Calculated properties

When Hf₆N₂O (space group No. 162) is calculated with MACE-MPA-0 (machine-learned potential), the lowest optical phonon frequency at Γ (imaginary shown as negative) is 86.63 cm⁻¹.
We ran HSE06 hybrid DFT on MgHfIrZn (space group F-43m) and found that its lowest optical phonon frequency at Γ (imaginary shown as negative) is 98.50 cm⁻¹.
When LiSe₂ (space group No. 14) is calculated with PET-MAD-S 1.6 (machine-learned potential), the lowest optical phonon frequency at Γ (imaginary shown as negative) is -94.73 cm⁻¹.
When V₃W (space group No. 225) is calculated with DFT (PBEsol), the lowest optical phonon frequency at Γ (imaginary shown as negative) is 206.8 cm⁻¹, the electron-phonon interaction constant lambda is 0.743 and the mean free path of electrons at 300 K is 3.857 nm.
When Ta₃TiC₂ (space group No. 6) is calculated with DFT (PBEsol), the lowest optical phonon frequency at Γ (imaginary shown as negative) is 123.9 cm⁻¹.
When Ta₄Rh₄Ga₂BiSb (space group No. 82) is calculated with r2SCAN meta-GGA, the lowest optical phonon frequency at Γ (imaginary shown as negative) is 94.27 cm⁻¹.
We ran r2SCAN meta-GGA on Ag2CdSnTe4 (space group I-42m) and found that its lowest optical phonon frequency at Γ (imaginary shown as negative) is 27.98 cm⁻¹.
We ran optB88-vdW on Sr2SI2 (space group P-3m1) and found that its lowest optical phonon frequency at Γ (imaginary shown as negative) is 46.87 cm⁻¹.
When PtAg3 (space group Pm-3m) (+2% uniaxial strain along [001], other dimensions held) is calculated with EAM (force field), the lowest optical phonon frequency at Γ (imaginary shown as negative) is 90.52 cm⁻¹.
We ran DFT (PBEsol) on ordered In₀.₅Ga₀.₅ (space group No. 187) and found that its lowest optical phonon frequency at Γ (imaginary shown as negative) is 47.01 cm⁻¹.
We ran DFT (PBEsol) on 3R-AgGaO₂ (+1.5% [112̄0]/[0001] shear strain) and found that its lowest optical phonon frequency at Γ (imaginary shown as negative) is 83.55 cm⁻¹.
We ran r2SCAN+D3(BJ) on CuSiSO₂ (space group No. 26) (at 4 GPa) and found that its lowest optical phonon frequency at Γ (imaginary shown as negative) is 75.32 cm⁻¹.